Calculated properties

DFT (r2SCAN) gives grain-boundary diffusion of N in the fcc Cu Σ5 (001) twist boundary (remark: this method missed its lab check) an energy of substitutional N above the most favourable N configuration there of 0.65 eV and an excess energy of N on an interstitial site over the most favorable N configuration there of 0.00 eV.